Calculations on the gas-phase oxidative addition Pt(CH3)2(cod) + H2 → PtH2(CH3)2(cod) (cod: 1,5-cyclooctadiene) with ωB97M-V//ωB97X-D3(BJ) (remark: this method missed its lab check on transition metals' reaction enthalpies; the path may end in a higher isomer of the product) yield a ΔH$_{r}$(T = 298 K) of 60.5 kJ mol⁻¹, a molar Gibbs energy change on reaction at 100 °C and a pressure of 1 bar of 108.4 kJ mol⁻¹, a molar Gibbs energy change on reaction at 200 °C and a pressure of 1 bar of 121.8 kJ mol⁻¹, a molar Gibbs energy change on reaction at 300 °C and a pressure of 1 bar of 135.5 kJ mol⁻¹ and a molar Gibbs energy change on reaction at 400 °C and a pressure of 1 bar of 149.2 kJ mol⁻¹. With ωB97M-V//PBE0-D3(BJ), we obtain for the gas-phase reaction Hf(iPr)Cl3 → HfHCl3 + propene (remark: not checked against measurements) a 298 K reaction enthalpy of 119.8 kJ mol⁻¹, a free energy change ΔG for the reaction at 298 K, 1 bar of 73 kJ mol⁻¹, a free energy change ΔG for the reaction at 500 K, 1 bar of 38 kJ mol⁻¹ and a free energy change ΔG for the reaction at 700 K, 1 bar of 4 kJ mol⁻¹. Calculations on the gas-phase reaction Al(C2H5)2(hfac) → Al(C2H5)2 + hfac (hfac: hexafluoroacetylacetonate) with rev-vdW-DF2//PBE0-D3(BJ) (remark: not checked against measurements) yield a ΔH$_{r}$(T = 298 K) of 562.9 kJ mol⁻¹. With PBE0-D3(BJ), we obtain for the gas-phase reaction SnH3(OEt) → SnH4 + MeCHO (remark: not checked against measurements) a 298 K reaction enthalpy of 77.6 kJ mol⁻¹ and an entropy of reaction at 298 K and 1 bar of 141 J/(mol K). Calculations on the gas-phase reaction Mg(dmap)2 + H2O → Mg(OH)(dmap) + Hdmap (dmap: 1-dimethylamino-2-propoxo) with ωB97M(2)//PBE0-D3(BJ) (remark: not checked against measurements) yield a 298 K reaction enthalpy of 70.9 kJ mol⁻¹. Calculations on the gas-phase reaction CH3CH(CH3)NHCCH → CH3CHCH2 + CHCNH2 with r2SCAN+rVV10//PBE0-D3(BJ) (remark: not checked against measurements) yield a ΔH$_{r}$(T = 298 K) of 85.8 kJ mol⁻¹. With ωB97M(2)//PBE0-D3(BJ), we obtain for the gas-phase reaction GeCl3(OiPr) → GeHCl3 + Me2CO (remark: not checked against measurements) a 298 K reaction enthalpy of 90.8 kJ mol⁻¹. Calculations on the gas-phase reaction AlH(CH3)Cl → Al(CH3)Cl + H with RPBE//PBE0-D3(BJ) (remark: not checked against measurements) yield a ΔH$_{r}$(T = 298 K) of 320.1 kJ mol⁻¹. Calculations on the gas-phase reaction Si(CH3)2(N(CH3)2)2 + cyclo[NHSiH2NHSiH2] → Si(CH3)2(N(CH3)2)(NHSiH2NHSiH2N(CH3)2) (second reactant: a molecular model of a silazane ring of two Si; surface modeled: silicon nitride) with PW6B95-D3(BJ)//ωB97X-D3(BJ) (remark: not checked against measurements; a structure keeps a stray imaginary mode) yield a ΔH$_{r}$(T = 298 K) of -110.7 kJ mol⁻¹. With ωB97M(2)//PBE0-D3(BJ), we obtain for the gas-phase reaction SiH3N(C(CH3)(NCH(CH3)2))(CH(CH3)2) → HiPr-amd + SiH2 (HiPr-amd: N,N'-diisopropylacetamidine) (remark: not checked against measurements) a ΔH$_{r}$(T = 298 K) of 269.4 kJ mol⁻¹. Calculations on the gas-phase reaction SbH2(NMe2) → SbH3 + MeN=CH2 with r2SCAN-D4//PBE0-D3(BJ) (remark: not checked against measurements) yield a 298 K reaction enthalpy of 73.3 kJ mol⁻¹. With ωB97M-V//ωB97X-D3(BJ), we obtain for the abstraction WF$_{6}$(g) + SiH$_{3}$(g) → WF$_{5}$(g) + SiH$_{3}$F(g) (remark: this method missed its lab check on transition metals' reaction enthalpies; strong spin-orbit coupling is left out) a ΔH$_{r}$(T = 298 K) of -141.2 kJ mol⁻¹, a molar Gibbs energy change on reaction at 100 °C and a pressure of 1 bar of -157.1 kJ mol⁻¹, a molar Gibbs energy change on reaction at 200 °C and a pressure of 1 bar of -160.7 kJ mol⁻¹, a molar Gibbs energy change on reaction at 300 °C and a pressure of 1 bar of -164.1 kJ mol⁻¹ and a molar Gibbs energy change on reaction at 400 °C and a pressure of 1 bar of -167.4 kJ mol⁻¹. Calculations on the gas-phase reaction C6H5NH2 + cyclo[OSiH2OSiH2OSiH2OSiH2] → C6H5NHSiH2OSiH2OSiH2OSiH2OH (second reactant: a molecular model of a siloxane ring of four Si; surface modeled: silica) with PBE0-D3(BJ)//ωB97X-D3(BJ) (remark: not checked against measurements) yield a ΔH$_{r}$(T = 298 K) of 15.3 kJ mol⁻¹. With ωB97M-V//PBE0-D3(BJ), we obtain for the gas-phase reaction Al(acac)Cl2 → Al(CH3C(O)CHC(CH2)O)Cl2 + H (acac: acetylacetonate) (remark: not checked against measurements) a ΔH$_{r}$(T = 298 K) of 392.8 kJ mol⁻¹. Calculations on the gas-phase reaction WF3 → WF2 + F with CCSD(T)//PBE0-D3(BJ) (remark: spin-orbit coupling is treated only roughly; a ground state's spin is unsure) yield a ΔH$_{r}$(T = 298 K) of 519.7 kJ mol⁻¹. With PW6B95-D3(BJ)//ωB97X-D3(BJ), we obtain for the gas-phase addition Ta((CH3)3CN)(N(CH3)2)3 + SiH4 → TaH(SiH3NC(CH3)3)(N(CH3)2)3 (remark: not checked against measurements) a ΔH$_{r}$(T = 298 K) of -23.4 kJ mol⁻¹. Calculations on the gas-phase reaction WEt6 → WHEt5 + C2H4 with r2SCAN-D4//PBE0-D3(BJ) (remark: not checked against measurements) yield a 298 K reaction enthalpy of 67.7 kJ mol⁻¹. With PW6B95-D3(BJ)//ωB97X-D3(BJ), we obtain for the gas-phase protolysis Hf(N(CH3)2)4 + HCl → Hf(N(CH3)2)3Cl + HN(CH3)2 (remark: the same calculation in ωB97M-V missed its lab check on transition metals' reaction enthalpies) a ΔH$_{r}$(T = 298 K) of -119.5 kJ mol⁻¹. With optB88-vdW//PBE0-D3(BJ), we obtain for the gas-phase reaction cyclo[CH2CH2CH2CH2CHCH] → chd + H2 (chd: 1,3-cyclohexadiene) (remark: not checked against measurements) a ΔH$_{r}$(T = 298 K) of 95.8 kJ mol⁻¹. With r2SCAN+rVV10//PBE0-D3(BJ), we obtain for the gas-phase reaction Rh(CH2CHCH2)(CO)2 → Rh(CH2CHCH2)(CO) + CO (remark: not checked against measurements) a ΔH$_{r}$(T = 298 K) of 214.2 kJ mol⁻¹. Calculations on the ligand-exchange pathway from RuCl2(CO)3 + BH3 to RuHCl(CO)3 + BH2Cl in the gas phase with CCSD(T)//ωB97X-D3(BJ) (remark: not checked against measurements) yield a ΔH$_{r}$(T = 298 K) of -90.6 kJ mol⁻¹. With CCSD(T)//PBE0-D3(BJ), we obtain for the gas-phase reaction SiF3(O2CH) → SiHF3 + CO2 (remark: not checked against measurements) a 298 K reaction enthalpy of 64.8 kJ mol⁻¹. Calculations on TaCl$_{5}$ + Al(C$_{2}$H$_{5}$)$_{3}$ → Ta(C$_{2}$H$_{5}$)Cl$_{4}$ + Al(C$_{2}$H$_{5}$)$_{2}$Cl (gas-phase ligand exchange) with r2SCAN-D4//ωB97X-D3(BJ) (remark: not checked against measurements) yield a ΔH$_{r}$(T = 298 K) of -53.0 kJ mol⁻¹. With CCSD(T)//ωB97X-D3(BJ), we obtain for AlF$_{3}$ + Si$_{2}$H$_{6}$ → Al(SiH$_{3}$)F$_{2}$ + SiH$_{3}$F (silylation, gas phase) (remark: not checked against measurements) a ΔH$_{r}$(T = 298 K) of 39.3 kJ mol⁻¹. With PBE0-D3(BJ), we obtain for the gas-phase reaction TaCl5 + H2O → TaCl4(OH) + HCl (remark: not checked against measurements) a 298 K reaction enthalpy of -2.1 kJ mol⁻¹ and an entropy of reaction at 298 K and 1 bar of 10 J/(mol K). With r2SCAN-D4//ωB97X-D3(BJ), we obtain for the gas-phase abstraction TiCl4 + CH3 → TiCl3 + CH3Cl (remark: the same calculation in ωB97M-V missed its lab check on transition metals' reaction enthalpies) a ΔH$_{r}$(T = 298 K) of 64.8 kJ mol⁻¹. With PBE0-D3(BJ)//ωB97X-D3(BJ), we obtain for the gas-phase reaction WCl5 + Si(NH2)4 → W(NH2)Cl4 + SiCl(NH2)3 (second reactant: a molecular model of an amino group; surface modeled: silicon nitride) (remark: not checked against measurements; strong spin-orbit coupling is left out) a ΔH$_{r}$(T = 298 K) of -66.2 kJ mol⁻¹. Calculations on the gas-phase reaction Al(CH3CH(CH3)O)(CH3)2 → Al(CH3CH(CH3)O)(CH3) + CH3 with r2SCAN-D4//PBE0-D3(BJ) (remark: not checked against measurements) yield a ΔH$_{r}$(T = 298 K) of 318.9 kJ mol⁻¹. With ωB97M(2)//PBE0-D3(BJ), we obtain for the gas-phase reaction TeCl2 + H2O → TeCl(OH) + HCl (remark: not checked against measurements) a 298 K reaction enthalpy of 40.6 kJ mol⁻¹. Calculations on the gas-phase reaction AlHF2 → AlHF + F with rev-vdW-DF2//PBE0-D3(BJ) (remark: not checked against measurements) yield a ΔH$_{r}$(T = 298 K) of 659.7 kJ mol⁻¹. Calculations on the gas-phase oxidative addition RhCl(PF3) + H2O → RhH(OH)Cl(PF3) with CCSD(T)//ωB97X-D3(BJ) (remark: the same calculation in ωB97M-V missed its lab check on transition metals' reaction enthalpies; a species has a lower, rearranged form) yield a ΔH$_{r}$(T = 298 K) of -43.9 kJ mol⁻¹. Calculations on NbCl$_{5}$ + SiHCl$_{3}$ → Nb(SiCl$_{3}$)Cl$_{4}$ + HCl (silylation, gas phase) with ωB97M-V//ωB97X-D3(BJ) (remark: not checked against measurements) yield a ΔH$_{r}$(T = 298 K) of 89.5 kJ mol⁻¹, a molar Gibbs energy change on reaction at 100 °C and a pressure of 1 bar of 96.3 kJ mol⁻¹, a molar Gibbs energy change on reaction at 200 °C and a pressure of 1 bar of 98.7 kJ mol⁻¹, a molar Gibbs energy change on reaction at 300 °C and a pressure of 1 bar of 101.1 kJ mol⁻¹ and a molar Gibbs energy change on reaction at 400 °C and a pressure of 1 bar of 103.5 kJ mol⁻¹.